formula & space group & case & method & calculated band gap [eV] \\
\hline
MgCdHg$_{2}$Se$_{4}$ & No. 121 & under uniaxial strain of +1.6% in the [100] direction & GW (G0W0@r²SCAN) & 1.06 \\
Ca$_{3}$S$_{2}$Se & No. 164 & ε$_{biax}$ = -3.6% in the (10$\bar{1}$0) plane & WC & 1.83 \\